r2SCAN run on LaNi5Al2 (space group #139) finished: formation energy = -0.3 eV/atom
HSE06 run on CsRbCd2As2 (space group #99) (remark: doubtful: it includes the strain energy of another functional's geometry) finished: formation energy = -0.5 eV/atom
MACE-MPA-0 (machine-learned potential) run on SrCaIn4O8 (space group #216) finished: formation energy = -2.1 eV/atom
HSE06 run on Ta2Ga (space group #139) (remark: doubtful: it includes the strain energy of another functional's geometry) finished: formation energy = -0.2 eV/atom
r²SCAN+D3(BJ)-ATM run on Fr2YInI6 (space group Fm-3m) finished: formation energy = -1.7 eV/atom
HSE06 run on ordered Zn0.5Cd0.5Se (space group #26) finished: formation energy = -0.8 eV/atom
PET-OMat-S (machine-learned potential) run on Hf2PtAl3 (space group #65) finished: formation energy = -0.6 eV/atom
OFR2 run on tetragonal LaVO4 (space group #141) finished: formation energy = -3.2 eV/atom
WC run on YLaSi2 (space group #26) (remark: doubtful: it includes the strain energy of another functional's geometry) finished: formation energy = -0.8 eV/atom
PET-MAD-S 1.6 (machine-learned potential) run on NaTlS2 (space group #160) finished: formation energy = -0.7 eV/atom
SCAN+rVV10 run on ordered AgGe0.5Sn0.5 (space group #123) finished: formation energy = 0.2 eV/atom
MACE-MPA-0 (machine-learned potential) run on LiAlO2 (space group R-3m) finished: formation energy = -2.6 eV/atom; vs observed: LiAlO2 (phase not stated): formation enthalpy = -1188.7 kJ/mol (298 K)
r2SCAN run on AgAl2O3I (space group Cm) finished: formation energy = -2.0 eV/atom
PBEsol run on Ga2AlBSb4 (space group #111) finished: formation energy = 0.1 eV/atom
PET-OMat-S (machine-learned potential) run on Mg5CdTe2SSe3 (space group Pmm2) finished: formation energy = -1.0 eV/atom
r²SCAN+SOC run on ordered Sn0.5Ge0.5Pb3 (space group #156) (remark: doubtful: it includes the strain energy of another functional's geometry) finished: formation energy = 0.2 eV/atom
optB88-vdW run on Y2SbTe (space group R3m) finished: formation energy = -1.3 eV/atom
OFR2 run on Hf2MoRu (space group #123) finished: formation energy = -0.4 eV/atom
WC run on Mg3GeSe4 (space group I-42m) finished: formation energy = -0.9 eV/atom
MS-PBEl run on MgNi2In (space group #123) finished: formation energy = -0.2 eV/atom
BLYP run on BaZnCu (space group P-6m2) finished: formation energy = -0.3 eV/atom
r2SCAN run on PtPdAgMg (space group #47) finished: formation energy = -0.5 eV/atom
HSE06 run on Sc3Mo (space group Immm) finished: formation energy = 0.2 eV/atom
PET-MAD-S 1.6 (machine-learned potential) run on hexagonal ZrP (space group #194) finished: formation energy = -1.6 eV/atom
HSE06 run on Mg2ScCu3 (space group #123) finished: formation energy = -0.1 eV/atom
r²SCAN+D3(BJ) run on HfIn2 (space group #123) finished: formation energy = -0.2 eV/atom
PBEsol run on YLa (space group #164) finished: formation energy = 0.0 eV/atom
r2SCAN run on Ag2SI4 (space group #87) finished: formation energy = -0.2 eV/atom
MS-PBEl run on Ti2TaSb (space group #123) (remark: doubtful: it includes the strain energy of another functional's geometry) finished: formation energy = -0.4 eV/atom
HSE06 run on BaSrAuSb (space group #216) finished: formation energy = -1.0 eV/atom
mBEEF run on NaLi2Sb (space group Fm-3m) finished: formation energy = -0.7 eV/atom
MACE-MPA-0 (machine-learned potential) run on BeHgS2 (space group I-42d) finished: formation energy = -0.6 eV/atom